* TiPtS2Se2 (space group P2/m, monoclinic): HSE06 calculated minimum vertical band gap 0.799 eV